PBEsol+DMFT gives CrRuTaZr (P4mm, #99) a computed band gap of 0.00 eV.

r2SCAN predicts that RhSn$_2$ (Fm$\bar{3}$m, #225) (+2% (001) biaxial strain) has a near-Fermi-level density of states (DOS, window half-width ≈ 0.2 eV) of 0.370 states/eV per atom, an average Fermi velocity of 8.583 10⁵ m/s, a strain energy E$_s$ of 7.826 meV atom⁻¹ and a mean in-plane normal stress in the tension-positive convention of 2.999 GPa.

WC predicts that Al$_2$TaW (Pm, #6) has a computed band gap of 0.00 eV.

HSE06 gives Cd$_2$O$_4$Rb$_2$Sr (C2/m, #12) (remark: doubtful: it includes the strain energy of another functional's geometry) a formation enthalpy of -1.46 eV per atom.

vdW-DF3-opt2 gives HfOS$_2$Zn (Cc, #9) a V/N of 17.4 Å3/atom.

DSH gives calcium fluoroberyllate (I4$_1$/a, #88) a computed smallest valence-to-conduction band gap at the same k-point of 14.40 eV.

PBEsol gives AuBiGe (P3m1, #156) a softest optical mode frequency at q = 0 (negative if unstable) of 79.87 cm^-1.

PET-OMat-S (machine-learned potential) gives HfIr$_2$Sc (I4/mmm, #139) a Voigt–Reuss–Hill shear modulus of 73.20 GPa, a VRH Young's modulus of 194.0 GPa, a c$_{11}$ of 271.7 GPa, a c$_{12}$ of 136.3 GPa, a c$_{13}$ of 142.1 GPa and a c$_{33}$ of 277.8 GPa.

MACE-MPA-0 (machine-learned potential) predicts that Cd₂SbAsS₄Br₂ (No. 8) has a V/N of 26.1 Å3/atom.

r2SCAN gives BiInO3 (Pna21) (+1.2% biaxial strain in the (001) plane) a (001) out-of-plane strain of -1.544 %.

rVV10 predicts that Cd$_5$S$_3$Te$_2$ (I$\bar{4}$m2, #119) has a formation enthalpy of -0.55 eV per atom.

PBEsol predicts that BiF$_6$HgLi (P3, #143) (+1% strain applied along the [0001] axis) has a computed smallest valence-to-conduction band gap at the same k-point of 3.809 eV.

vdW-DF-C09 gives IrIn2 (Fm-3m) a formation enthalpy of -0.06 eV per atom.

HSE06 predicts that GaInV$_{10}$ (C2/m, #12) (+2% (100) biaxial strain) has a V/N of 14.1 Å3/atom.

r2SCAN gives CoNiFe (Imm2) a near-Fermi-level density of states (DOS, window half-width ≈ 0.2 eV) of 0.802 states/eV per atom, an average Fermi velocity of 3.190 10⁵ m/s, a spin polarisation near the Fermi level of -67.51 % and a max. atomic spin moment m$_s$ of 2.924 μB.

PBEsol predicts that CoGaHfMg (F$\bar{4}$3m, #216) (in the MgHfRhGa lattice) (remark: without LO-TO splitting) has an ω$_{max}$(Γ) of 264 cm^-1.